According to r2SCAN, WCo2RuP4 [P-6m2] has a ratio of absorption cross-section to particle volume for a small sphere suspended in water at wavelengths of 400 to 700 nm of 16 μm²/μm³ and a ratio of absorption cross-section to particle volume for a small sphere suspended in water at wavelengths of 700 to 1350 nm of 4.5 μm²/μm³.
According to r2SCAN, Zr4CoAl [I422] has a ratio of absorption cross-section to particle volume for a small sphere suspended in water at wavelengths of 400 to 700 nm of 17 μm²/μm³ and a ratio of absorption cross-section to particle volume for a small sphere suspended in water at wavelengths of 700 to 1350 nm of 4.6 μm²/μm³.
According to r2SCAN, Ca2Au3ZnAl4 [P-4m2] has a ratio of absorption cross-section to particle volume for a small sphere suspended in water at wavelengths of 400 to 700 nm of 25 μm²/μm³ and a ratio of absorption cross-section to particle volume for a small sphere suspended in water at wavelengths of 700 to 1350 nm of 4.6 μm²/μm³.
At the r2SCAN level, ScMn2CP [Cmcm] shows a ratio of absorption cross-section to particle volume for a small sphere suspended in water at wavelengths of 400 to 700 nm of 15 μm²/μm³ and a ratio of absorption cross-section to particle volume for a small sphere suspended in water at wavelengths of 700 to 1350 nm of 4.8 μm²/μm³.